r2SCAN+rVV10 run on wurtzite-phase Al0.67Sc0.33N (0001) layer between two grounded Rh-terminated RhAl (001) contacts, 8 cation planes thick, ordered alloy with zigzag chains of the rarer cation, CsCl-type RhAl strained to fit the film, abrupt single-domain model, polarized from bottom to top, with one N moved from the film's outermost layer into the electrode at the bottom interface, one per 83 Å², neutral cell, planes counted from the interface that the polarization points away from (remark: not checked against measurements; the electrode is strained by up to 5.3%) finished: defect-induced band shift relative to the Fermi level in cation plane 1 = -0.29 eV, defect-induced band shift relative to the Fermi level in cation plane 2 = -0.10 eV, defect-induced band shift relative to the Fermi level in cation plane 3 = -0.06 eV, defect-induced band shift relative to the Fermi level in cation plane 4 = -0.06 eV, defect-induced band shift relative to the Fermi level in cation plane 5 = -0.07 eV, defect-induced band shift relative to the Fermi level in cation plane 6 = -0.06 eV
r2SCAN+rVV10 run on IrAl(110)/Pca2_1-HfO2(001)/IrAl(110) heterostructure under short-circuit boundary conditions, 8 cation planes thick, CsCl-type IrAl strained to fit the film, abrupt single-domain model, polarization counted from cubic fluorite, polarized from bottom to top, with one O moved from the film's outermost layer into the electrode at the bottom interface, one per 79 Å², neutral cell, planes counted from the interface that the polarization points away from (remark: not checked against measurements) finished: defect-induced band shift relative to the Fermi level in cation plane 1 = -0.15 eV, defect-induced band shift relative to the Fermi level in cation plane 2 = -0.15 eV, defect-induced band shift relative to the Fermi level in cation plane 3 = -0.11 eV, defect-induced band shift relative to the Fermi level in cation plane 4 = -0.08 eV, defect-induced band shift relative to the Fermi level in cation plane 5 = -0.06 eV, defect-induced band shift relative to the Fermi level in cation plane 6 = -0.03 eV